DFT results

Al₅Ti₄Ru [P4/mmm, tetragonal] | PET-MAD-S 1.6 (machine-learned potential) | volume 15.7 Å³/atom
SnIn₂GeSe₄ [P2/m, monoclinic] | DFT-PBEsol | volume 24.3 Å³/atom